DFT results

1. Hf3N4 (space group Fd-3m): LDA mean electron effective mass 0.25 m_e
2. SnZnSe2 (space group P-6m2): rev-vdW-DF2 mean electron effective mass 0.49 m_e